Computed values

crystal; symmetry; system; method; remark; result
gas-phase dissociative electron attachment e⁻ + NHiPr → (CH3)2CNH + H⁻; -; parent molecule: isopropylaminyl radical; B2GP-PLYP-D3(BJ)//ωB97X-D3(BJ); not checked against measurements; thermodynamic threshold energy at 0 K 0.42 eV
germanium; Fd-3m, no. 227; Al_Ge at the (111) CTB, charge 0, with its carrier, as in a heavily doped crystal; r2SCAN (VASP); not checked against measurements; segregation energy at the site closest to the fault plane (negative = bound) -0.009 eV
amorphous SiO2 surface model (OH coverage = 4.1 nm⁻²); -; cell's unreacted O-H bonds (1, held in place) around the step O-H* + SiMe3Cl → O-SiMe3* + HCl, 1.5 nm² cell; PBEsol Born charges; "not checked against measurements; one small patch, and a learned potential made the glass; the product may have lower forms; rough, from few k-points"; total stretching-mode intensity IIR after the reaction step (surface-normal field) 5 km/mol
CH3CH(CH3)OH adsorbate on Al3Ti(110), Al-terminated; -; -; optB88-vdW//rev-vdW-DF2; the same calculation in rev-vdW-DF2 missed its lab check on binding energies; "harmonic ΔG_ads at 200 °C, 10 Pa 0.35 eV; harmonic ΔG_ads at 300 °C, 10 Pa 0.59 eV; harmonic ΔG_ads at 400 °C, 10 Pa 0.83 eV"
polar Pca2₁ phase of Hf0.5Zr0.5O2 with 6.25 cat.% Si; -; clamped to the polar phase's (111) plane at 0% biaxial strain, in its own lowest orientation, one quasi-random Hf15Zr15Si2O64 cell; DFT-PBEsol; not checked against measurements; "minimum pseudocubic lattice parameter 5.022 Å; intermediate pseudocubic lattice parameter 5.031 Å; longest cell edge in the pseudocubic setting 5.268 Å"
indium phosphide; F-43m, no. 216; in compression along [111], other stresses relaxed; DFT (r2SCAN); -; "transverse strain ε⊥ orthogonal to [1-10] and the load under an applied compressive strain of 0.8% 0.2 %; transverse strain ε⊥ orthogonal to [1-10] and the load under an applied compressive strain of 2% 0.5 %; transverse strain ε⊥ orthogonal to [1-10] and the load under an applied compressive strain of 4% 1.0 %; transverse strain ε⊥ orthogonal to [1-10] and the load under an applied compressive strain of 6% 1.5 %; transverse strain ε⊥ orthogonal to [1-10] and the load under an applied compressive strain of 8% 2.0 %; transverse strain ε⊥ orthogonal to [1-10] and the load under an applied compressive strain of 10% 2.6 %"
the gas-phase reaction Bi(hmds)3 → Bi(hmds)2 + hmds; -; hmds: bis(trimethylsilyl)amido; PBE0-D3(BJ); -; "length of the Bi-N bond to the dissociating ligand before dissociation 2.183 Å; sum of Wiberg-Mayer bond orders to the leaving ligand 0.77; relaxed force constant of the bond that breaks 180 N/m; net Bader charge on the leaving group in the reactant -0.54 e; vertical electronic dissociation energy (unrelaxed fragments) 308 kJ/mol"
selenium–yttrium neutral-atom pair in isolation; -; lowest electronic state found, classical scattering by the repulsive part of the potential, by centre-of-mass energy; scalar-relativistic MP2; "not checked against measurements; less sure, as one determinant describes the pair poorly"; "σm at 100 eV 4.71 Å²; σm at 300 eV 2.86 Å²; σm at 1000 eV 1.50 Å²; σm at 3000 eV 0.795 Å²"
electron-induced loss of a singly charged hydrogen cation from gas-phase LaHCl2 leaving neutral LaCl2 and 2 free electrons; -; -; ωB97M-V//ωB97X-D3(BJ); not checked against measurements; thermodynamic threshold energy at 0 K 16.45 eV
wurtzite GaN with Be on 6.25% of the cation sites and compensating vacancies on 2.08% of the N sites; -; stress-free, one quasi-random Ga45Be3N47 cell; DFT-PBEsol; not checked against measurements; electromechanical coupling coefficient k_t² 1.6 %
CH3CH2CH2 on Al-terminated γ-TiAl(110); -; -; RPBE//rev-vdW-DF2; the same calculation in rev-vdW-DF2 missed its lab check; E_f (vs. CH4(g), H2(g)) 2.50 eV
transfer of the (CH3)3CN ligand from adsorbed W((CH3)3CN) to the W(110) surface, giving W* and (CH3)3CN*; -; -; optB88-vdW//rev-vdW-DF2; "the same calculation in rev-vdW-DF2 missed its lab check; a bond is so stretched that an adsorbate may be little more than its pieces; a ligand is bound by another atom than usual; the saddle has no imaginary mode on a rigid slab; the path may not begin at the reactant's pose"; Ea from the adsorbed reactant 0.77 eV